Simulation summary

Calculations on an O atom (bonded to 2 In and 1 Zn; 2.82 Å from the defect) at interstitial H (charge +1; as a hydroxyl; nearest metals Zn at 2.4 Å, In at 2.6 Å, In at 2.9 Å, In at 3.1 Å and Ga at 3.2 Å) in amorphous InGaZnO4 of low density (5.24 g/cm³) with r²SCAN (remark: not checked against measurements; a learned potential made the glass; without the cell's charged background, about 0.2 eV higher per unit of positive charge; with the core hole its sign may differ) yield an initial-state chemical shift of the O 1s binding energy from its mean in the defect-free film of -0.38 eV and an initial-state O 1s core-level shift (CLS) from the same atom's binding energy in the pristine structure of 0.17 eV.